DFT results

Compound	Case	Method	Remark	Result
gas-phase reaction MoCl5 + cyclo[OSiH2OSiH2OSiH2OSiH2] → Mo(OSiH2OSiH2OSiH2OSiH2Cl)Cl4	second reactant: a molecular model of a siloxane ring of four Si; surface modeled: silica	transition-state theory with Eckart tunneling on ωB97M-V//ωB97X-D3(BJ)	not checked against measurements	log10 P_rxn (per collision, T = 100 °C, high-pressure limit) -13.3; log10 P_rxn (per collision, T = 200 °C, high-pressure limit) -12.0; log10 P_rxn (per collision, T = 300 °C, high-pressure limit) -11.1; log10 P_rxn (per collision, T = 400 °C, high-pressure limit) -10.4
amorphous Al2O3 with 7.2 OH per nm²	reaction O-H* + MoOCl4 → O-MoOCl3* + HCl at a full inhibitor layer of aniline (bound by aniline + OH* → C6H6N* + H2O; 4.5 per nm²), 1.11 nm² cell, gas at 10 Pa	transition-state theory on HSE06-D3(BJ)//r2SCAN+rVV10	not checked against measurements; from a constrained structure, not a true saddle; one patch of a glass that a learned potential made; the slab has a lower form; with estimated vibrations	log10 of the fraction of impinging molecules that react at 400 °C -21.2
gas-phase reaction HF + SiH(NH2)3 → H2 + SiF(NH2)3	second reactant: a molecular model of a hydride on nitride; surface modeled: silicon nitride	transition-state theory with Eckart tunneling on ωB97M-V//ωB97X-D3(BJ)	not checked against measurements	log10 P_rxn (per collision, T = 100 °C, high-pressure limit) -15.7; log10 P_rxn (per collision, T = 200 °C, high-pressure limit) -13.4; log10 P_rxn (per collision, T = 300 °C, high-pressure limit) -11.9; log10 P_rxn (per collision, T = 400 °C, high-pressure limit) -10.8
bare Co(0001) surface	reaction Ru(tmm)(CO)3 → Ru(tmm)(CO)2* + CO* (Ru(tmm)(CO)3 = tricarbonyl(trimethylenemethane)ruthenium) at a full inhibitor layer of aniline (bound by aniline → C6H6N* + ½ H2; 2.0 per nm²), less one molecule per cell,, cell footprint 1.47 nm², gas pressure set to 10 Pa	transition-state theory on optB88-vdW//r2SCAN+rVV10	not checked against measurements; from a constrained structure, not a true saddle; with estimated vibrations	log10 of the fraction of impinging molecules that react at 250 °C 0.0